{"formula": "SrPdCoAl₅", "sg": "Imm2", "xc": "DFT-LDA", "electronic density of states near the Fermi level (within about 0.2 eV) [states/eV per atom]": 0.473}